Calculated properties

* CBr4N2S3 (Pna21), at 2 GPa: TASK mean electron effective mass 4.51 m_e
* Ba2AgTl4Al3 (P-4m2): DFT-r2SCAN formation energy -0.24 eV/atom
* ordered Al₀.₅In₀.₅SiS₃ (P312, No. 149): MACE-MPA-0+D3(BJ) (machine-learned potential) formation energy -0.76 eV/atom
* KHCl2 (R-3m), on the lattice of KHBr2: BEEF-vdW elastic constant C33 17.50 GPa, elastic constant C44 2.52 GPa, Poisson's ratio (Hill average) 0.207, longitudinal speed of sound in a polycrystal 2.615 km/s, transverse speed of sound in a polycrystal 1.590 km/s, elastic Debye temperature 155.4 K
* ordered ScHf₂.₅Zr₀.₅N₄ (I4/mmm, No. 139), under biaxial strain of -2% in the (110) plane: DFT-r2SCAN lattice constant a 6.350 Å, lattice constant c 8.851 Å, density 11.04 g/cm³, mean distance to the nearest neighbour 2.205 Å, shortest distance from Sc to its first shell of neighbours 2.213 Å, longest distance from Sc to its first shell of neighbours 2.277 Å
* Fe2Co5 (Immm): DFT-PBEsol volume 10.6 Å³/atom
* CsCl-type plutonium monosulphide: DFT-r2SCAN (remark: doubtful; without LO-TO splitting) highest zone-center phonon frequency 165 cm-1
* BaPt₂P (I4₁/amd, No. 141): MGGAC density of states within about 0.2 eV of the Fermi level 0.270 states/eV per atom